Sc4O3SeS2 [C2, No. 5] by DFT-LDA (remark: doubtful: it includes the strain energy of another functional's geometry) → mixing enthalpy with respect to R32 Sc4O3S3 and R32 Sc4O3Se3 1.752 meV atom⁻¹